TaRhNiCu (I-4m2), Ru_Rh defect, Ru doping level: 12.5%; DFT (r2SCAN); lattice constant a 3.821 Å; lattice constant c 7.271 Å; mean distance from the doped site to its 12 nearest neighbours 2.657 Å; change in volume per atom 0.088 %
MoPt2Si2Ge, (010) film, about 9 Å thick (on the ordered crystal's own axes); DFT-PBEsol; lattice constant a 3.512 Å; lattice constant b 5.517 Å; mean distance to the nearest neighbour 2.429 Å; height between the outermost atoms 7.759 Å
Ca2MoO5 (C2); hybrid DFT (HSE06); lattice constant a 10.46 Å; lattice constant b 4.361 Å; lattice constant c 6.427 Å
L12 AuCu3 (Pm-3m), Ir_Cu defect, substitution level 1/24; DFT (r2SCAN); lattice constant a 3.745 Å; mean distance from the doped site to its 12 nearest neighbours 2.668 Å; change in volume per atom 0.680 %
ZnGeO3 (Pnma), Pt substituting for Zn, 1 in 8; DFT (r2SCAN); lattice constant a 5.128 Å; lattice constant b 7.268 Å; lattice constant c 5.065 Å; mean distance from the doped site to its 4 nearest neighbours 2.033 Å; change in volume per atom 1.913 %
V3O7 (Pmmn); r2SCAN+D3(BJ); lattice constant a 5.374 Å; lattice constant b 10.54 Å; lattice constant c 4.286 Å
Sc2Cu3Ga (R-3m); DFT (r2SCAN); lattice constant a 5.084 Å; lattice constant c 12.27 Å
wurtzite CdS; hybrid DFT (HSE06); lattice constant a 4.170 Å; lattice constant c 6.774 Å [experimental value: a = 4.13, c = 6.69 Å (wurtzite)]
Mg4Ag3In (P4/mmm), Ga_In defect, substitution level 1/4; DFT (r2SCAN); lattice constant a 4.655 Å; lattice constant c 6.949 Å; mean distance from the doped site to its 14 nearest neighbours 3.100 Å; change in volume per atom -1.214 %
TaMo3Se6Te2 (P-6m2), In_Mo defect (site 2 of 2), In doping level: 16.7%; r2SCAN+rVV10; lattice constant a 3.426 Å; lattice constant c 26.80 Å; mean distance from the doped site to its 6 nearest neighbours 2.698 Å; change in volume per atom 3.128 %
scheelite-type ScVO4 (I41/a), Re_V defect, substitution level 1/8; hybrid DFT (HSE06); lattice constant a 4.859 Å; lattice constant c 10.62 Å; mean distance from the doped site to its 4 nearest neighbours 1.844 Å; change in volume per atom 0.656 %
Hg4BiS2Cl5 (P21), Zn_Hg defect (site 2 of 4), substitution level 1/8; DFT (r2SCAN); lattice constant a 8.138 Å; lattice constant b 10.56 Å; lattice constant c 8.925 Å; mean distance from the doped site to its 2 nearest neighbours 2.320 Å; change in volume per atom 0.304 %